Simulation summary

DFT-PBEsol predicts that Ta2TiYO8 [No. 82] has a largest atomic spin magnetic moment of 0.864 Bohr magnetons.
r²SCAN+rVV10 gives ordered WSe1.5Te0.5 [No. 156] an atomic volume of 21.9 Å3/atom.
DFT-PBEsol gives GaZnNiRh [No. 216] (+1.2% biaxial strain in the (110) plane) a calculated E_g of 0.00 eV.
DFT (LDA) gives Hf3S [P6322] an atomic volume of 19.5 Å3/atom.
PET-MAD-S 1.6 (machine-learned potential) predicts that InNaSbH [No. 186] has an enthalpy of formation of -0.28 eV per atom.
WC predicts that PdBaO3 [No. 186] has a calculated E_g (direct) of 1.806 eV.
vdW-DF-cx predicts that BiScNa2Se2S2 [No. 10] (+1% biaxial strain in the (001) plane) has an atomic volume of 23.6 Å3/atom.
DD-r²SCANH predicts that C10H16N2O3Te4 [No. 15] has a calculated E_g of 3.38 eV.
PET-OMat-S (machine-learned potential) predicts that CuNi4Se8 [No. 216] has a minimum optical phonon frequency ω_min at the Γ point (imaginary modes negative) of 81.81 cm⁻¹.
PET-OMat-S (machine-learned potential) predicts that CuAlW [No. 107] has a bulk modulus B_0 of 172 GPa.
DFT (r2SCAN) predicts that Ta6ON5 [I4/mmm] has an atomic volume of 12.6 Å3/atom.
MACE-MPA-0 (machine-learned potential) gives SnCuNa2Cl6 [No. 146] (at 2 GPa) an atomic volume of 23.6 Å3/atom.